1. HgLuCsTe3 (space group Cmcm): r²SCAN+rVV10 cell volume per atom 35.8 Å³/atom
2. VTi2Sc (space group P4/mmm): DFT-r2SCAN size of the Ti NMR quadrupolar coupling CQ 0.770 MHz, Ti NQR frequency ν_NQR (highest line) 0.165 MHz, Vzz at the V nucleus 1.21 ×10²¹ V/m², (Vxx − Vyy)/Vzz at the V site 0.00, size of the V NMR quadrupolar coupling CQ 1.53 MHz, V NQR frequency ν_NQR (highest line) 0.327 MHz
3. VCuRb2Cl6 (space group P-3m1): r²SCAN+U+rVV10 per-atom electron population of the occupied Cl(3p) states 5.6, occupied Cl 3p band centre relative to the VBM -3.69 eV
4. HfZr2Zn6 (space group P6/mmm): DFT-r2SCAN average Bader charge of Hf 1.38 e, average Bader charge of Zr 1.37 e, average Bader charge of Zn -0.69 e
5. Ba2Ag3In2 (space group Cmcm): DFT-r2SCAN per-atom electron population of the occupied In(5p) states 2.5, mean energy of the filled indium 5p states measured from the Fermi level -2.28 eV
6. C12H32Au2Cl8N2O6 (space group P-1): r²SCAN+rVV10 valence-band separation Ev1 − Ev2 0.07 eV
7. RbCo2ScBr8 (space group C2/m): r²SCAN+U+rVV10 hole eff. mass (b direction) 3.4 m_0, mh* (20° from a*) 4.6 m_0, effective hole mass along a direction tilted 20° from the c axis 16 m_0
8. NbSc4N5 (space group Immm): DFT-r2SCAN spectral extent of optical hyperbolicity 0.74 eV, average interband ε₂ between 800 and 2500 nm 11
9. RbB3O5 (space group P212121): r²SCAN shifted to the HSE06 gap refractive index in the long-wavelength limit 1.54, clamped-ion dielectric permittivity ε(∞) 2.38, n(589 nm) 1.55, long-wavelength refractive-index anisotropy 0.040, birefringence at a wavelength of 589 nm 0.041, Abbe no. 84
10. Y5PSe5 (space group C2/m): r²SCAN+rVV10 per-atom electron population of the occupied Y(4d) states 2.0, per-atom electron population of the occupied P(3p) states 4.0, mean energy of the filled phosphorus 3p states measured from the Fermi level -3.47 eV, per-atom electron population of the occupied Se(4p) states 4.7, mean energy of the filled selenium 4p states measured from the Fermi level -4.23 eV
11. LaKSiS4 (space group P21): r²SCAN + spin-orbit coupling hole-band spin splitting 0.00 meV, conduction-band spin splitting 1 meV
12. PdIrZr2 (space group Amm2): DFT-r2SCAN (remark: metallic, and in good metals electrons carry most of the heat) bulk modulus divided by modulus of rigidity 5.37, longitudinal acoustic velocity 4.39 km/s, transverse sound velocity 1.70 km/s, average sound velocity 1.92 km/s, θD 216 K, κL,min 0.62 W/mK